Computed values

crystal, symmetry, case, method, remark, result
the reaction (CH3)3CNH2* → CH3C(CH2)(CH3)NH2* + H* on Ru(0001) precovered with 1.3 hfac per nm², -, "1.59 nm² cell, hfac: hexafluoroacetylacetonate", rev-vdW-DF2, this method missed its lab check on clean surfaces' barriers; the clean surface's cell may differ in width, "transition-state energy relative to that on the clean surface, both referenced to the gas phase -0.70 eV"
a-InGaZnO (In:Ga:Zn = 1:4:1), -, "O atom (bonded to 2 Ga and 2 Zn; 3.64 Å from the defect) at an O vacancy (charge +2; the missing O was bonded to 1 In and 3 Ga; nearest metals Ga at 2.1 Å, Ga at 2.2 Å, Ga at 2.3 Å, In at 2.5 Å and Ga at 3.1 Å)", r²SCAN, such values missed their lab check; a learned potential made the glass; includes a lasting rearrangement of the glass, ¹⁷O C_Q -2.47 MHz; asymmetry parameter η of the electric field gradient tensor 0.58
amorphous Al₂SiO₅ with one added Ir atom, -, "charge +3, mean over cells' lowest sites", r²SCAN, a learned potential made the glass, QTAIM charge of Ir 1.42 e; spin moment of the whole cell (N↑ − N↓) 0.0 μ_B
BN, F-43m, "C on B's site next to interstitial H, charge -2, C1 but nearly Cs symmetry, atom: the defect's H, with 1 C as neighbours", r²SCAN, -, Einstein frequency along the stiffest axis (all other atoms fixed) 3405 cm⁻¹; Einstein-oscillator wavenumber ν̃_E for one atom vibrating along its second-stiffest axis in an otherwise rigid lattice 1574 cm⁻¹; Einstein wavenumber along the softest principal axis (all other atoms fixed) 1370 cm⁻¹
bimolecular gas-phase exchange B(CH₂CH₃)(CH₃)₂ + Zn(C₂H₅)₂ → B(CH₂CH₃)₂(CH₃) + Zn(C₂H₅)(CH₃), -, -, transition-state theory with Eckart tunneling on r2SCAN-D4//ωB97X-D3(BJ), not checked against measurements, log₁₀[k∞(100 °C)/(cm³ molec⁻¹ s⁻¹)] -18.6; log₁₀[k∞(200 °C)/(cm³ molec⁻¹ s⁻¹)] -18.2; log₁₀[k∞(300 °C)/(cm³ molec⁻¹ s⁻¹)] -17.9; log₁₀[k∞(400 °C)/(cm³ molec⁻¹ s⁻¹)] -17.6
α-cristobalite SiO₂(101) with a single-silanol density of 4.9 nm⁻², -, "reaction O-H* + O-AlMe(OiPr)* → (O)2Al(OiPr)* + CH4 (later ligand exchange; following O-H* + AlMe2(OiPr) → O-AlMe(OiPr)* + CH4; the grafted Al is bonded to one O and one OH of the surface), 1.63 nm² cell", transition-state theory on HSE06-D3(BJ)//r2SCAN+rVV10 with a CCSD(T) cluster correction, r2SCAN+rVV10 missed its lab check on barriers, log₁₀[k(100 °C)/s⁻¹] for the barrier-crossing step 0.9; log₁₀[k(200 °C)/s⁻¹] for the barrier-crossing step 3.4; log₁₀[k(300 °C)/s⁻¹] for the barrier-crossing step 5.0; log₁₀[k(400 °C)/s⁻¹] for the barrier-crossing step 6.1
a-InGaZnO (In:Ga:Zn = 10:1:1), -, "O atom (bonded to 2 In and 2 Zn; 2.75 Å from the defect) at interstitial H (charge -1; as H on metal; nearest metals Zn at 1.8 Å, In at 1.9 Å, In at 2.9 Å, In at 3.3 Å and In at 3.4 Å)", LAK on r2SCAN geometries, such values missed their lab check; a learned potential made the glass; the structure isn't a minimum in HSE06; usually not the lowest form at this charge, ¹⁷O C_Q 2.46 MHz
the aqueous oxidation of the Si-H bond of Si(OSiH3)2(SiH3)-H (a cluster model of silicon's native oxide) by H2O2 with F⁻, -, "3 further explicit waters, etchant at 1 mol/L, its parts already together, multistep oxidation", r2SCAN-D4/SMD//B3LYP-D4, this method missed its lab check, activation free energy at 25 °C (largest rise from the reactants or any earlier minimum) 44.2 kJ/mol; decadic logarithm of the Eyring–Polanyi rate per bond in s⁻¹ at 25 °C with the pre-formed etchant complex at 1 mol dm⁻³ 5.0
rhombohedral indium gallium zinc oxide (ZnInGaO₄), R3m, "Si dopant on an O site, on the 3a site with 1 Zn + 3 In neighbours at a mean 2.13 Å", r²SCAN, -, off-center displacement of Si (charge state +6) 2.04 angstrom
α-aluminum oxide, R3̄c, "Ca–H defect pair (Ca_{Al}–Hᵢ), charge -1, spin 1/2, about C1 symmetry, nucleus: O with 3 Al at 1.81 to 1.93 Å, 1 H at 1.98 Å and 1 Ca at 2.08 Å, 1.98 Å from the atom with the most spin", r2SCAN on HSE06 geometries, this charge is never the stable one; in a test radical the isotropic part was over 25% off the all-electron value, isotropic ¹⁷O hyperfine constant A_iso -55.4 MHz; ¹⁷O anisotropic HFCC A_aniso (A∥ = A_iso + 2A_aniso) -9.79 MHz
supported Sn_4 cluster on a single layer of MoTe₂, -, unreacted with the surface, r2SCAN+rVV10, this method missed its lab check, "total energy difference, heaped or upright configuration minus flat-lying configuration 0.72 eV"
m-hafnia, -, "La–S defect pair (La_{Hf}–S_{O}), charge 0, spin 1/2, on the O site with 3 Hf at a mean 2.08 Å, about C1 symmetry, nucleus: La with 6 O at 2.24 to 2.45 Å and 1 S at 2.94 Å, part of the defect, 2.94 Å from the atom with the most spin", r2SCAN on HSE06 geometries, this charge is never the stable one; the isotropic part lacks core polarization, isotropic HFCC for lanthanum-139 55.5 MHz; anisotropic ¹³⁹La hyperfine coupling constant b (A∥ = a + 2b) 16.8 MHz
a Ge dangling bond (backed by two Si and one Ge) with added F near the interface of SiO2 on relaxed Si0.5Ge0.5(001), -, 0.9 Å into the Si0.5Ge0.5 from interface 1, HSE, one site in one model, "net spin polarization N↑ − N↓ in charge state 0 0.00 μ_B; closest-neighbor bond length of the F atom, to Ge, charge state 0 1.768 angstrom; partial charge of the fluorine atom from intrinsic atomic orbitals, charge state 0 -0.54 e"
decomposition of surface-bound NH₃ to surface-bound NH₂ and H on Ir(211) with 14.6 coadsorbed F atoms per nm², -, 1.09 nm² cell, harmonic transition-state theory on RPBE//rev-vdW-DF2, "the layer has a lower arrangement that the search missed; the barrier may be too high, as the path starts above the reactants' lowest state; the surface itself rearranges; the layer rearranges into a higher form than its reference, and a lower one may exist", "decadic logarithm of the forward rate coefficient in s⁻¹ at 200 °C -24.6; decadic logarithm of the forward rate coefficient in s⁻¹ at 300 °C -18.0; decadic logarithm of the forward rate coefficient in s⁻¹ at 400 °C -13.4; log10 of the reactive uptake coefficient at 300 °C, excluding site blocking by the layer -17.0"
"ZnO:Be (25 cat%), layered hexagonal structure with the layers fixed flat", -, "clamped to the wurtzite phase's (0001) plane at -1% biaxial strain, one quasi-random Zn36Be12O48 cell", r²SCAN, not checked against measurements, ΔE vs. wurtzite film 249.9 meV per formula unit
amorphous Ta₂O₅ with 4.7 OH groups/nm², -, "surface O atom (bonded to 2 H and Ta; donating an H bond to Cl, donating an H bond to O; 1.1 Å below the adsorbate-free surface's top heavy atom) beside reacted SiMe3Cl (split into C3H9Si (on O) and Cl (with no bond to the surface)), coverage 0.79 per nm²", r2SCAN+rVV10, "one small patch, and a learned potential made the glass; the surface is metastable, as it has a lower form; other products may be lower", distance from O to its nearest bonded H neighbour 0.99 angstrom; longest O–H bond 1.01 angstrom; oxygen–tantalum bond length 2.15 angstrom; H···Cl distance of the donated hydrogen bond 1.96 angstrom; H···O distance of the donated hydrogen bond 1.84 angstrom
supported Sb_5 cluster on bare ZrN(100), -, "lowest form found, unreacted with the surface", r2SCAN+rVV10, this method missed its lab check; the flat form isn't level, "binding energy per atom relative to isolated adatoms (positive = bound) -0.12 eV; per-atom atomization energy of the supported cluster, to free atoms and the bare surface 3.37 eV; E_frag (3 + 2 atoms, fragments adsorbed) 0.51 eV"
reactant complex (RC) of the protolysis Rh(OH)₂F₄(g) + H₂O(g) → Rh(OH)₃F₃(g) + HF(g), -, quartet, r2SCAN-D4//ωB97X-D3(BJ), not checked against measurements, enthalpy relative to the separated reactants at 298 K -31.8 kJ/mol
AlH₂(CH₃O)(ads) → AlH₂(ads) + CH₃O(ads) on Al-terminated ZrAl3-type ZrAl₃(110), -, -, RPBE//rev-vdW-DF2, -, forward activation barrier from the adsorbed reactant 0.72 eV; TS energy vs. gas-phase reactant -1.15 eV
Pca2₁ ZrO₂ with 6.25% Sn on the cation sites, -, "(001) film at 0% biaxial strain, one quasi-random Zr30Sn2O64 cell, single domain, axis 1 the long one and 3 along the polarization as counted from fluorite", LDA, not checked against measurements, C11 379 GPa; C22 388 GPa; C33 369 GPa; C23 129 GPa; C13 115 GPa; C12 155 GPa
"AB-type thermal ALD cycle (A = [RuCl₂(CO)₃]2, B = SiH₃CH₃) for RuSi on the Ru/Si termination of CsCl-type RuSi(110)", -, "doses: 10 Pa for 2 s then 100 Pa for 10 s, with 5 s purges", a mean-field microkinetic model on RPBE//rev-vdW-DF2 (worse than guessing on published processes), "this model missed its lab check; growth from the precursor alone may be false; the model has no sink for the precursor's carbon, so any that stays limits growth; saturation is unsure, as dense layers rebuild the surface; self-limited growth, off the film's composition, with solid C favoured; not yet steady", net Ru deposition per ALD cycle at 100 °C 1.1 atoms/nm²; net Si deposition per ALD cycle at 100 °C 0.00 atoms/nm²
monoclinic ZrO2, P21/c, "Cl on O's site, on the O site with 3 Zr neighbours at a mean 2.09 Å, net spin 0 μB at charge +1 and 1 μB at charge 0", HISS, -, offset ΔQ of the potential energy curve minima for charge states +1 and 0 1.77 amu^½ Å; maximum displacement of any atom between the q = +1 and q = 0 geometries 0.18 angstrom
amorphous In-Ga-Zn oxide (In:Ga:Zn = 1:2:1), -, "O vacancy with one H 3.8 Å away (charge 0; as H on metal; the missing O was bonded to 1 In and 2 Ga; the metals nearest to the vacant site are In at 1.5 Å, Ga at 1.8 Å, Zn at 2.3 Å, Ga at 2.8 Å and Zn at 3.7 Å)", HSE06 on r2SCAN geometries, not checked against measurements; a learned potential made the glass; this form is never the stable one in HSE06, "overall ESR hyperfine broadening from In, Ga and H nuclei (standard deviation σ) 333.4 mT; standard deviation σ of the entire In, Ga and H hyperfine pattern in ESR after removing the nucleus with the largest contribution 19.1 mT; normalized participation ratio of the spin density (~170-atom cell) 0.044"
amorphous In-Ga-Zn oxide (In:Ga:Zn = 1:3:2), -, "Ga atom (bonded to 4 O; 3.16 Å from the defect) at an O vacancy holding one H (charge -1; as H on metal; the missing O was bonded to 2 Ga and 1 Zn; nearest metals Ga at 1.6 Å, Zn at 1.7 Å, Ga at 1.9 Å, Ga at 2.9 Å and Zn at 3.4 Å)", LAK on r2SCAN geometries, "such values missed their lab check; a learned potential made the glass; it may ionize in a larger cell; metals trap two of the electrons, and in HSE06 such forms are almost never as stable as charge +1", ⁷¹Ga NMR quadrupolar coupling parameter C_Q 8.5 MHz
gas-phase dissociation SnF(hmds)⁺ → Sn(hmds)⁺ + F, -, hmds: bis(trimethylsilyl)amido, ωB97M-V//ωB97X-D3(BJ), not checked against measurements, energy of dissociation at 0 K 2.93 eV
gallium antimonide (GaSb), -, "Si–vacancy defect pair (Si_{Sb}–Vac_{Sb}), charge 0, atom: Si with 4 Ga at 2.39 to 2.45 Å, part of the defect", r2SCAN ΔSCF, such values missed their lab check; one k-point can split like atoms by about 0.3 eV; the frozen core may make Si's shifts 10 to 20% too large, Si 2p XPS chemical shift vs. Si on the Sb site (q = -1) 0.29 eV; Si 2p initial-state CLS vs. Si_Sb (q = -1) 0.29 eV; final-state relaxation contribution to the Si 2p BE shift (reference: Si on the Sb sublattice at charge -1) 0.00 eV
an extra Zr atom in amorphous Ta50N32O18, -, "relaxed from the largest voids, mean over sites", PBEsol on r2SCAN geometries, "not checked against measurements; a learned potential made the glass; an estimate, as the glass settled further at some sites", dissolution energy relative to bulk Zr -1.61 eV
indium phosphide (InP), -, "interstitial Au atom, charge +1, no free-carrier scattering, 1e20 defects/cm³, 300 K, relaxation-time approximation", r2SCAN + T-matrix and Boltzmann transport, this method missed its lab check on dopants that give free carriers; the defect's scattering is probably a little low, frequency below which phonons carry 50% of the heat 0.78 THz; phonon mean free path at 50% cumulative thermal conductivity 250 nm
hexagonal molybdenum monocarbide (MoC), P6̄m2, "Cd diffusion via vacancies, on C's site, paired with a vacancy of C", r²SCAN, -, "QB(Cd, TS) from Bader charge analysis -0.01 e; Cd magnetic moment at the saddle point 0 μ_B; defect relaxation volume in the saddle-point configuration 17.9 Å³; d_min(Cd-C) at the TS 2.11 angstrom; d_min(Cd-Mo) at the TS 2.35 angstrom"
V_O near the a-Al₂O₃/1L-MoS₂ interface, -, "2.8 Å into the amorphous Al2O3 from interface 2, at a site bonded to 3 Al", HSE06+D3(BJ), one site in one model, "net spin polarization N↑ − N↓ in charge state 0 0.00 μ_B; d_min(Al–Al) across the vacancy, q = 0 3.10 angstrom"
tetragonal dizirconium silicide (Zr₂Si), I4/mcm, "site-exchange disorder, long-range order parameter 0.74, where 1 is ordered and 0 random, atoms at rest, averaged over directions", LDA + Kubo-Greenwood on PBEsol geometries, not checked against measurements, residual (zero-temperature) resistivity 175 micro-ohm cm
amorphous In-Ga-O with In:Ga = 1:2, -, "O atom (bonded to 1 In and 2 Ga; 2.95 Å from the defect) at interstitial H (charge -1; as H on metal; nearest metals Ga at 1.5 Å, Ga at 1.9 Å, Ga at 2.8 Å, In at 3.0 Å and Ga at 3.1 Å)", r²SCAN, such values missed their lab check; a learned potential made the glass; usually not the lowest form at this charge, ¹⁷O C_Q 5.38 MHz; asymmetry parameter η of the electric field gradient tensor 0.15